r²SCAN+rVV10 on rescaled r²SCAN geometries predicts that one Br atom captured by the Si monovacancy in Ni1 Si1 (space group Pnma, no. 62) (remark: not checked against measurements; the small cell strains the interstitial, raising its energy) has a common logarithm of the vacancy content per matrix atom that puts half of the Br in Br–vacancy complexes at 100 °C of -55.9, a common logarithm of the vacancy content per matrix atom that puts half of the Br in Br–vacancy complexes at 400 °C of -31.1 and a common logarithm of the vacancy content per matrix atom that puts half of the Br in Br–vacancy complexes at 800 °C of -19.5.
RPBE on rescaled r²SCAN geometries predicts that Br trapped at a vacancy of Rh in RhSi (space group Pnma) (remark: not checked against measurements; the lowest interstitial has a host atom off its site, which may take a high barrier to reach; the small cell strains the interstitial, raising its energy) has a common logarithm of the vacancy content per matrix atom that puts half of the Br in Br–vacancy complexes at 100 °C of -45.5, a common logarithm of the vacancy content per matrix atom that puts half of the Br in Br–vacancy complexes at 400 °C of -25.1 and a common logarithm of the vacancy content per matrix atom that puts half of the Br in Br–vacancy complexes at 800 °C of -15.6.